First-principles data

Formula  Case  Method  Remark  Result
C diffusion into the Rh(100) surface  C areal density 1.7 nm⁻², from the energetically preferred site in the top 2.15 Å to that 2.15–4.3 Å below the surface  RPBE on rescaled rev-vdW-DF2 geometries  -  overall ΔE‡ (no ZPE correction) 1.63 eV
H diffusing outward at the Cu(110) surface  1.8 at./nm² of H, subsurface-to-surface migration between the most stable sites, starting depth up to 2.15 Å  rev-vdW-DF2  -  overall ΔE‡ (no ZPE correction) 0.36 eV; ΔE_ZPE (transition state minus initial state) 0.04 eV; preexponential factor A at 300 °C 7.1e+12 s⁻¹
Ir(111) with 3.9 O/nm² on the terrace  etch step *IrO2 + *O → IrO3(g) (the Ir is an adatom, and takes O from the terrace), surface area of 1.02 nm² per cell  rev-vdW-DF2//r²SCAN+rVV10  not checked against measurements; a higher saddle may lie on the way; the open-shell product is less sure  max_(i<j) (E_j − E_i) along the reaction path, including desorption 3.35 eV
outward migration of atomic hydrogen at the silicon-terminated (011) surface of PtSi  axes b < a < c, 1.3 H atoms/nm², from its most stable site up to 2.37 Å deep to that on the surface  r²SCAN+rVV10 on rescaled rev-vdW-DF2 geometries  not checked against measurements; a host atom moved far off its site  overall ΔE‡ (no ZPE correction) 0.59 eV
near-surface Cl migration away from the bulk at Al-terminated θ-CuAl2(001)  1.4 × 10¹⁴ Cl atoms/cm², migration from the most favorable site 2.15–4.3 Å deep to the most favorable one no deeper than 2.15 Å  RPBE on rescaled rev-vdW-DF2 geometries  not checked against measurements; metastable, as a structure with a displaced host atom lies lower  overall ΔE‡ (no ZPE correction) 0.63 eV
H in-diffusion at Sc-terminated ScSi(010)  axes c < a < b, 1.7 H atoms/nm², from its most stable site up to 2.15 Å deep to that 2.15 to 4.3 Å deep  BEEF-vdW on rescaled rev-vdW-DF2 geometries  not checked against measurements; run without spin, though it may be magnetic  overall ΔE‡ (no ZPE correction) 0.27 eV
outward diffusion of F at the Al-terminated γ-TiAl(110) surface  indices of the four-atom cell, 1.5 F atoms/nm², from its most stable site up to 2.15 Å deep to that on the surface  r²SCAN+rVV10 on rescaled rev-vdW-DF2 geometries  not checked against measurements; the slab may have a lower magnetic state  overall ΔE‡ (no ZPE correction) 0.57 eV
β-Si3N4(0001) with 6.0 NH2 and 6.0 NH per nm²  reaction N-H* + SiH(NMe2)3 → N-Si(NMe2)3* + H2 (first ligand exchange), 1.50 nm² cell  rev-vdW-DF2//r²SCAN+rVV10  r2SCAN+rVV10 missed its lab check on barriers; includes a rearrangement after desorption  ΔE‡_overall, largest rise from any state to a subsequent one, desorption step included 1.98 eV
N diffusing outward at the W(110) surface  1.8 × 10¹⁴ N atoms/cm², migration from the most favorable site 2.15–4.3 Å deep to the most favorable one no deeper than 2.15 Å  BEEF-vdW on rescaled rev-vdW-DF2 geometries  -  overall ΔE‡ (no ZPE correction) 1.03 eV
O diffusing outward at the Ta(110) surface  1.6 × 10¹⁴ O atoms/cm², migration from the most favorable site 2.15–4.3 Å deep to the most favorable one no deeper than 2.15 Å  RPBE on rescaled rev-vdW-DF2 geometries  -  overall ΔE‡ (no ZPE correction) 1.33 eV
Mo(110), with half a layer of O in threefold hollows (2×1)  etch step *Mo + *OH + HF(g) → *Mo-F + H2O(g) (HF turning OH into H2O; once the site has reacted with 1 HF), surface area of 1.12 nm² per cell  rev-vdW-DF2//r²SCAN+rVV10  not checked against measurements; a better way to the gas may need less; a lower path may exist  max_(i<j) (E_j − E_i) along the reaction path, including desorption 1.00 eV
amorphous HfO2 with 6.7 OH/nm²  reaction O-H* + O-Hf(NEtMe)3* → (O)2Hf(NEtMe)2* + HNEtMe (later ligand exchange; following O-H* + Hf(NEtMe)4 → O-Hf(NEtMe)3* + HNEtMe; the grafted Hf is bonded to two O and one OH of the surface), A = 1.19 nm² per surface cell  rev-vdW-DF2//r²SCAN+rVV10  r2SCAN+rVV10 missed its lab check on barriers; one patch of a glass that a learned potential made; other bonds change too  ΔE‡_overall, largest rise from any state to a subsequent one, desorption step included 1.03 eV
outward O diffusion at Al3Sc(111) (Al/Sc termination)  O coverage 10.3 atoms/nm² (9 per cell), most weakly bound atom moving from its most stable subsurface site (depth ≤ 2.15 Å) to its most stable surface site, the rest staying adsorbed  rev-vdW-DF2  not checked against measurements; the layer reconstructs the surface, and other reconstructions may be lower  overall ΔE‡ (no ZPE correction) 1.75 eV; ΔE_ZPE (transition state minus initial state) -0.03 eV; preexponential factor A at 300 °C 8.1e+12 s⁻¹
fluorinated wurtzite ZnO(10-10), with 11.9 F per nm²  ligand transfer F* + SOCl2 → Cl* + SOFCl, which hands Cl to a top Zn atom (originally bonded to 4 F and 1 O), 1.34 nm² cell  r²SCAN+rVV10  this method missed its lab check on barriers; the product has a lower form; the surface is metastable, as it has a lower form  max_(i<j) (E_j − E_i) along the reaction path, including desorption 0.84 eV
H-covered Si(110)  reaction SiH3(g) + H* → SiH4(g) (abstraction by a radical) at a surface Si atom, 1.25 nm² cell  HSE06-D3(BJ)//r²SCAN+rVV10  r2SCAN+rVV10 missed its lab check on barriers; no saddle was found; the barrier from the intact adsorbed state is unknown  ΔE‡_overall, largest rise from any state to a subsequent one, desorption step included 0.23 eV
amorphous SiO2 with an OH coverage of 4.1 nm⁻²  etch step (*O)SiF3 + HF(g) + HF(g) → *OH + HF(g) + SiF4(g) (HF breaking the last Si-O back bond, with a second HF as the proton's relay; once the site has reacted with 2 HF), site with one Si atom initially bonded to three F (1.56, 1.57, 1.57 Å) and one O (1.60 Å), 1.45 nm² surface cell  ωB97M-V//r²SCAN+rVV10 with a CCSD(T) cluster correction  r2SCAN+rVV10 missed its lab check on barriers; a better way to the gas may need less; a higher saddle may lie on the way; one patch of a glass that a learned potential made; one site of one small amorphous model; the surface is metastable, as it has a lower form  max_(i<j) (E_j − E_i) along the reaction path, including desorption 1.12 eV